First-principles data

polar o-Hf₀.₅Zr₀.₅O₂ with 3.12% of the cations replaced by Ca and 1.56% of the O sites left vacant as compensation, (001) thin film under -3% biaxial strain, one quasirandom Zr₁₆Hf₁₅CaO₆₃ supercell / HSE06 on r²SCAN+rVV10 geometries (remark: not checked against measurements) / computed band gap (counting any defect levels): 5.2 eV
Co/Si-terminated CoSi(100) with one Co atom 3.0 Å below the surface replaced by Pt / rev-vdW-DF2 / height of Pt above the clean surface's top atoms: -3.01 Å / displacement of Pt from the lattice site: 0.04 Å / distance from Pt to the nearest Si: 2.43 Å / distance from Pt to the nearest Co: 2.71 Å / Bader charge of Pt: -1.43 e / largest displacement of a host atom: 0.22 Å
a-SiO₂ slab with 4.1 surface OH per nm², reaction O-H* + Hf(OtBu)4 → O-Hf(OtBu)3* + tBuOH (Hf(OtBu)4 = tetrakis(tert-butoxo)hafnium) at a full inhibitor layer of butylphosphonic acid (bound by BuPO3H2 + OH* → PC4H10O3* + H2O; 3.4 per nm²), less one molecule per cell,, 1.45 nm² supercell / ωB97M-V//r²SCAN+rVV10 (remark: not checked against measurements; one patch of a glass that a learned potential made; the separated products may be too high; the slab has a lower form) / reaction energy (from the separated reactants to the separated products): -0.13 eV
dissociative electron ionisation of an isolated GaI₃ molecule giving neutral GaI₂, I⁺ and 2 outgoing electrons / ωB97M-V//ωB97X-D3(BJ) (remark: not checked against measurements) / thermochemical threshold energy at 0 K: 13.00 eV
amorphous Zn₂SiO₄ with one added Mo atom, ground-state site in each structural model, averaged over models / r²SCAN+rVV10 on r²SCAN geometries (remark: not checked against measurements; a learned potential made the glass; an electronic state is unsure; a charge between them is left out, as it didn't stay on the guest) / transition level above valence band (+3/+1): 1.93 eV
InGaZnO₄ (amorphous), Ga atom (neighbours O at 1.84, 1.84, 1.86 and 1.87 Å; nearest metal Zn at 3.09 Å), quenched, defect-free, sample ID 1 / DFT (r2SCAN) (remark: not checked against measurements; a learned potential made the glass) / initial-state Ga 1s binding-energy shift (relative to its element's mean in the defect-free film): -0.06 eV
pair of neutral Si and Zr atoms in vacuum, lowest electronic state found, relative to the separated-atom limit / scalar-relativistic Hartree-Fock (remark: not checked against measurements) / interaction energy (1.1 Å apart): 75.50 eV / interaction energy (1.2 Å apart): 49.49 eV / interaction energy (1.3 Å apart): 32.49 eV / interaction energy (1.4 Å apart): 21.58 eV / interaction energy (1.5 Å apart): 14.22 eV / interaction energy (1.6 Å apart): 9.089 eV
inward diffusion of C at the Ru(10-10) surface, 1.4 C atoms/nm², from its most stable site up to 2.15 Å deep to that 2.15 to 4.3 Å deep / BEEF-vdW on rescaled rev-vdW-DF2 geometries / overall barrier (without zero-point energy): 2.04 eV
an As dangling bond (backed by three Ga) near the interface of HfO2 on GaAs(110), 1.1 Å into the GaAs from interface 2, the lower (110) face of GaAs against HfO2 / DFT (r2SCAN) (remark: one site in one model; shallow levels aren't counted) / stable charge across the gap of GaAs: -1 e
GaHCl + Cl channel of gas-phase GaHCl₂ dissociation / ωB97M-V//ωB97X-D3(BJ) (remark: not checked against measurements) / bond dissociation energy at 0 K: 4.33 eV
gaseous WS2⁻, quartet, anion of: tungsten disulfide / B2GP-PLYP-D3(BJ)//ωB97X-D3(BJ) (remark: the doublet is spin-contaminated, so the true gap may differ much) / electronic energy of the doublet relative to the quartet: 0.24 eV
cadmium (space group P6₃/mmc), 1/3[-1-123](11-22) slip / RPBE on r²SCAN geometries (remark: not checked against measurements) / unstable stacking fault energy (also relaxed sideways): 186 mJ/m²
bare W(110), reaction [C2H5O]* + HfCp(NMe2)3 → NMe2* + [C2H5O]Hf(C5H5)(NMe2)2 (HfCp(NMe2)3 = (cyclopentadienyl)tris(dimethylamido)hafnium) at a full inhibitor layer of ethanol (bound by EtOH → C2H5O* + ½ H2; 6.7 per nm²), 1.48 nm² cell, gas at 10 Pa / transition-state theory on rev-vdW-DF2//r²SCAN+rVV10 (remark: not checked against measurements; an inhibitor lifts off the surface, over an unknown barrier; from a constrained structure, not a true saddle; the final products' energy is unknown; with estimated vibrations) / log10 of the net rate per site in s⁻¹, ignoring competing reactions (150 °C): -56.6 / log10 of the net rate per site in s⁻¹, ignoring competing reactions (250 °C): -47.1 / log10 of the net rate per site in s⁻¹, ignoring competing reactions (350 °C): -40.7
tetragonal rutile tin dioxide, v_O-Ga_Sn, lowest formation energy configuration for each q / HSEsol (remark: not checked against measurements) / relaxation volume (charge +2, Fermi level at the valence band top): -2.2 Å³ / relaxation volume (charge +2, Fermi level at the conduction band bottom): 14.9 Å³
Si2ON2 (space group Cmc21), interstitial Co / DFT (r2SCAN) (remark: a lower state may be missing) / local moment on the Co atom (charge +1, in its PAW sphere): 1.88 μB / local moment on the Co atom (charge 0, in its PAW sphere): 1.25 μB / local moment on the Co atom (charge -2, in its PAW sphere): 0.85 μB
reaction Mo((CH3)3CN)2(N(CH3)2)2* → Mo((CH3)3CN)2(N(CH3)2)* + N(CH3)2* on Si-terminated tetragonal MoSi2(112) / RPBE//rev-vdW-DF2 (remark: the saddle has no imaginary mode on a rigid slab; the barrier may be too low, as DFT didn't follow the whole path) / activation barrier from the adsorbed reactant: 0.23 eV / energy of the transition state relative to the gas-phase reactant: 0.18 eV
unsupported (100) nanosheet comprising 6 cationic layers of orthorhombic Pca21-Hf₀.₅Zr₀.₅O₂, peroxide-forming O adatoms at a coverage of 2 per 26 Å² on each side, polar axis along [001], Hf and Zr on alternating planes / r²SCAN+rVV10 (remark: not checked against measurements) / mean bond length in cation layer 1 (counted from the polarization's positive face): 2.102 Å / mean bond length in cation layer 2 (counted from the polarization's positive face): 2.125 Å / mean bond length in cation layer 3 (counted from the polarization's positive face): 2.131 Å / mean bond length in cation layer 4 (counted from the polarization's positive face): 2.132 Å / mean bond length in cation layer 5 (counted from the polarization's positive face): 2.128 Å / mean bond length in cation layer 6 (counted from the polarization's positive face): 2.101 Å
single Ru adatom on the Cu(111) surface alloy with 25 at.% Ag in the outermost layer / DFT-PBEsol (remark: not checked against measurements; the added element's arrangement is assumed) / hopping diffusion barrier in the easiest direction: 0.574 eV / barrier for exchange with a surface atom: 0.857 eV
Si (space group Fd-3m), in tension along [210], other stresses relaxed / DFT (r2SCAN) / Young's modulus (at small strain): 158 GPa
a-HfO₂ slab with 6.7 surface OH per nm², reaction [C6H5N]H* + HfCp(NMe2)3 → [C6H5N]Hf(C5H5)(NMe2)2* + HNMe2 (HfCp(NMe2)3 = (cyclopentadienyl)tris(dimethylamido)hafnium) at a full inhibitor layer of aniline (bound by aniline + OH* → C6H6N* + H2O; 4.2 per nm²), less one molecule per cell,, 1.19 nm² supercell / rev-vdW-DF2//r²SCAN+rVV10 (remark: not checked against measurements; one patch of a glass that a learned potential made; the separated products may be too high) / reaction energy (from the separated reactants to the separated products): 0.28 eV
amorphous In-Ga-Zn-O (In:Ga:Zn = 5:1:3), O atom (bonded to 4 In; 3.84 Å from the defect) at interstitial H (charge +1; as a hydroxyl; nearest metals In at 2.5 Å, In at 2.7 Å, Zn at 2.8 Å, In at 2.9 Å and In at 3.0 Å) / DFT (r2SCAN) (remark: such values missed their lab check; a learned potential made the glass) / quadrupole coupling C_Q of ¹⁷O: 0.87 MHz / field-gradient asymmetry η: 0.07
Rh on W's site in amorphous W2N, mean over sites / PBEsol on r²SCAN geometries (remark: not checked against measurements; a learned potential made the glass) / substitution energy (against bulk Rh and bulk W): -0.34 eV
4H-silicon carbide, Al_C center, 4H host, defect with net charge -1 on the hexagonal carbon lattice site / DFT (r2SCAN) / displacement of Al from the lattice site: 0.00 Å
gas-phase reaction [Sn(OtBu)2]2 → 2 Sn(OtBu)2 / ωB97M(2)//PBE0-D3(BJ) (remark: not checked against measurements) / dissociation enthalpy at 298 K: 168.4 kJ/mol
gaseous Sn(SiH3)2⁺, doublet, rearranged, cation of: bis(silyl)tin / ωB97X-D3(BJ) / Hirshfeld charge on the Sn atom: 0.56 e / Hirshfeld spin population on the Sn atom: 0.82
polar dissociation of an isolated HOCO molecule to CO⁺ and OH⁻ by electron impact, parent molecule: hydroxyformyl radical / ωB97M-V//ωB97X-D3(BJ) (remark: not checked against measurements; unsure, as CCSD(T) disagrees) / thermochemical threshold energy at 0 K: 13.52 eV
the gas-phase dissociation SnCl2(py)⁺ → SnCl(py) + Cl⁺, py: pyridine / ωB97M-V//ωB97X-D3(BJ) (remark: not checked against measurements) / dissociation energy at 0 K: 8.92 eV
loss of one H atom from adsorbed NH₃ to the Rh(211) surface, leaving NH₂* and H* / RPBE//rev-vdW-DF2 / activation barrier from the adsorbed reactant: 0.97 eV / energy of the transition state relative to the gas-phase reactant: 0.26 eV
gas-phase reaction Ta(SiCl3)Cl4 → TaCl4 + SiCl3 / ωB97M-V//PBE0-D3(BJ) (remark: not checked against measurements) / bond dissociation enthalpy at 298 K: 182.3 kJ/mol / Gibbs energy of reaction at 298 K and 1 bar: 127 kJ/mol / Gibbs energy of reaction at 500 K and 1 bar: 88 kJ/mol / Gibbs energy of reaction at 700 K and 1 bar: 49 kJ/mol
BuSH adsorbed on bare RuAl(110), coverage 1.00 per nm², reacted: split into C4H9S (on Ru) and H (on Ru), 1 S-H bond opened / vdW-DF2 (remark: the same calculation in r2SCAN+rVV10 missed its lab check; other products may be lower) / reactive adsorption energy from the gas (negative if exothermic): -1.97 eV
gas-phase reaction GeH3(OEt) → GeH2 + EtOH / PBE0-D3(BJ) / magnitude of the transition state's imaginary frequency: 1473 cm-1 / Ge-H distance in the transition state (breaking bond): 1.612 Å / Ge-O distance in the transition state (breaking bond): 1.996 Å / O-H distance in the transition state (forming bond): 1.381 Å
D022 tantalum trialuminide / RPBE + Boltzmann transport with electron-phonon scattering (remark: the same calculation in r2SCAN missed its lab check on Hall coefficients for a constant mean free path; the functionals disagree on the Hall coefficient's sign) / ordinary weak-field Hall coefficient at 295 K (negative if electron-like) (field along a): -38.5 ×10⁻¹⁰ m³/C / ordinary weak-field Hall coefficient at 295 K (negative if electron-like) (field along c): 75.8 ×10⁻¹⁰ m³/C / ordinary weak-field Hall coefficient at 295 K (negative if electron-like) (averaged over directions): -0.408 ×10⁻¹⁰ m³/C